Computed values

formula & symmetry & case & theory & Cu vacancy migration barrier along the lowest-energy path (HSE06) [eV] \\
\hline
Cu$_{2}$HgGeTe$_{2}$S$_{2}$ & #42 & ion: Cu, by: vacancy, directions: 1 & a search for hops corrected in HSE06 (with a learned potential, which alone relaxed some or all structures) & 0.65 \\